crystal, space group, case, theory, remark, result, experimental value
InGaAlP3, P3m1, "(11-20) surface, 4.0 Å film", HSE06@PBE, -, calculated electronic band gap 2.70 eV, -
CdMg₇La₂, "C222, #21", -, PBEsol, -, avg. distance from Mg to its 5 NNs 2.960 Å, -
zinc-blende ZnSe(110), -, 12.2 Å film, HSE06, -, ionization potential 6.34 eV, "ionisation energy 6.82 eV ((110) face, photothreshold)"
NbSiC2, P63mc, "(11-20) surface, 8.0 Å film", PET-MAD-S 1.6 (machine-learned potential), -, surface energy per unit area 2.01 J m-2, -
zinc-blende GaP(110), "F-43m, #216", 17.3 Å film, PBEsol, -, average nearest-neighbor distance ⟨d_NN⟩ 2.342 Å; film thickness (nucleus to nucleus) 15.81 Å; shortest interatomic distance 2.318 Å, -
CoNiSi2, Pmm2, "(110) surface, 4.3 Å film", r²SCAN+rVV10, doubtful, E_vac − E_F 5.03 eV, -
MgSc2S4, Fd-3m, "neutral Mg vacancy, 28-atom cell, from the pure elements", PBEsol, -, E_form 5.27 eV, -
In6PAs5, Pm, -, PBE+D3(BJ), doubtful: it includes the strain energy of another functional's geometry, formation energy -0.17 eV atom⁻¹, -
MgCdAl3InS8, R3m, -, PET-OMAD-S (machine-learned potential), -, formation energy -1.02 eV atom⁻¹, -
Al₄Te₂SeS, "Pm, #6", "Sn replacing Al (site 1 of 4), under +0.5% of biaxial strain in the (100) plane (on the ordered crystal's own axes), 6.25% Sn", PBE, -, total magnetic moment per cell 1 μ_B; largest local magnetic moment (spin contribution) 0.149 μ_B, -
CdO, "Imm2, #44", "neutral Cd vacancy, under -1% of biaxial strain in the (110) plane, 32-atom cell, O-rich", MACE-MPA-0 (machine-learned potential), -, E_form 1.97 eV, -
Mg₂AsI(11-20), "R3m, #160", 4.5 Å film, PBE, -, surface energy per unit area 0.25 J m-2, -
Fe2SbAsS2, Pc, -, MACE-MPA-0 (machine-learned potential), -, formation energy -0.38 eV atom⁻¹, -
ZnHgCdTe₃(010), "Imm2, #44", 6.7 Å film, PBE, -, electron affinity 3.77 eV, -
Ag₃LiPt₂H₄, "C2, #5", -, SCAN, -, DOS near E_F (about ±0.4 eV) 0.114 states/eV per atom, -
Sn₂AuPd₂Ag(10-10), "P-3m1, #164", 12.1 Å film, r2SCAN, "doubtful: the cells may differ in a second way, such as a distortion that only some of them made, so their differences needn't come from the stated change", E_vac − E_F 4.53 eV, -
Ga₂SeS, "P3m1, #156", "sheet, 3 layers", SCAN, doubtful, electron affinity 4.41 eV, -
Ti₅Ge₃, "P6₃/mcm, #193", "neutral native Ge interstitial, 32-atom cell", PBEsol, -, largest displacement of a host atom 0.158 Å, -
GeSiO4, Cmmm, "(100) surface, 9.1 Å film", LDA, -, ionization potential 8.17 eV, -
ThSiO₄(110), "I4₁/amd, #141", 7.6 Å film, HSE06, -, calculated smallest valence-to-conduction band gap at the same k-point 5.672 eV, -
Sn₂TiSe₆, "C2/m, #12", "sheet, 2 layers", LDA, -, DOS near E_F (about ±0.2 eV) 0.296 states/eV per atom, -
IrPtNi2Si4, Pm, -, MACE-MPA-0 (machine-learned potential), -, G_VRH 81.36 GPa; aggregate Young's modulus Y (VRH) 211.6 GPa; isotropic Poisson ratio (VRH) 0.300, -
NbHfN₂, "P-3m1, #164", -, revTPSS, -, DOS near E_F (about ±0.4 eV) 0.261 states/eV per atom, -
CuYOTe(11-20), "P3m1, #156", 4.0 Å film, PBE, -, ionization potential 4.46 eV, -